{"compound": "gaseous Al(NCO)", "system": "name: (isocyanato)aluminium", "method": "ωB97M-V//ωB97X-D3(BJ)", "spin multiplicity of the ground state": 1}